Simulation summary

formula, symmetry, theory, remark, calculated electronic band gap [eV], measured
Ti2ZnN, "Cmcm, No. 63", HSE, -, 0.00, -
Mg3SeS2, P-3m1, HSEsol, -, 2.92, -
Bi2SnTe4, "R-3m, No. 166", HSE06+D3, -, 0.62, -
BaIn2P2, P21/m, DD-r2SCANH with spin-orbit coupling, -, 1.06, -
Pb3SnTe4, "R-3m, No. 166", HSE, -, 0.90, -
Pt5ZnAs, P4/mmm, r2SCAN+rVV10, -, 0.00, -
sodium tetrachloroindate, "Pbcn, No. 60", HSE, -, 4.76, -
Tl3NbS4, "I-43m, No. 217", r2SCAN+rVV10, -, 2.60, band gap = 2.58 eV
SrCa3Ti4O12, Pm, r²SCAN, -, 2.73, -
chalcopyrite LiInTe2, I-42d, HSE, -, 2.30, "band gap = 1.5 eV (tetragonal, direct)"
Li2BaMnV2O8, "P-3, No. 147", r2SCAN+U, -, 2.71, -
SrAu2S2, "I41/amd, No. 141", HSE, -, 2.57, -
ellisite (Tl3AsS3), -, HSE, -, 1.72, -
NdSeCl, P21/c, r2SCAN+rVV10, 4f levels left out, 2.60, -
NaCuTiS3, Pnma, r2SCAN+rVV10, -, 0.26, -
InIrO4, "P21/c, No. 14", r²SCAN, -, 0.00, -
double perovskite Ba2ZnMoO6, -, HSE, -, 3.62, -
In2TeS2, "I41md, No. 109", HSE, -, 2.50, -
Mn2Sb3O6Cl, "P2/c, No. 13", r2SCAN+U+rVV10, -, 2.45, -
V64NiAl31C32, P-6m2, GGA-PBEsol, -, 0.00, -
SrAg2Se2, "P-3m1, No. 164", HSE, -, 1.50, -
CoSi31B16P16, C2, HSE, -, 0.46, -
Cu2SiS3, Cmc21, r²SCAN, -, 1.55, Cu2SiS3 (phase not stated): band gap = 2.56 eV
Ge3F8, P21/c, DD-RSH-CAM with spin-orbit coupling, -, 7.96, -
Gd3YV4O16, "C222, No. 21", r2SCAN+U, -, 3.38, -
Bi2InO4F, "P2/m, No. 10", r²SCAN, -, 1.88, -
double perovskite Sr2AlTaO6, Fm-3m, HSE, -, 5.23, -
cuprous oxide, "Fm-3m, No. 225", r²SCAN, -, 0.00, "Cu2O (phase not stated): band gap = 2.1 eV (298 K, from conductivity slope or optical absorption edge, not stated which)"
K24Ag7RhF48, "P-1, No. 2", HSE, -, 0.61, -
perovskite sodium antimonate, "Pnma, No. 62", HSE, -, 3.05, "NaSbO3 (ilmenite, R-3): band gap = 3.6 eV"
La3Zn2, I4/mmm, r²SCAN, -, 0.00, -
NbSn, "Cmcm, No. 63", r²SCAN, -, 0.00, -